First-principles data

[DFT-LDA] tetragonal Ru4Sc3V in P4/mmm, No. 123, La_Sc defect (14-fold site), substitution level 1/12 (remark: doubtful: it includes the strain energy of another functional's geometry): substitution energy = 1.9 eV